First-principles data

According to r2SCAN+rVV10, TaNbCS$_{2}$ in P3m1, No. 156 has a calculated layer band gap of 0.00 eV.